{"formula": "diffusion of the pair of substitutional Sn and a vacancy on Ni sites along the (110) twin boundary in MnP-type NiSi", "xc": "RPBE", "remark": "not checked against measurements; the defect's lowest form includes an antisite, and might come apart", "segregation energy relative to the same defect in bulk NiSi (negative = favourable) [eV]": -1.04}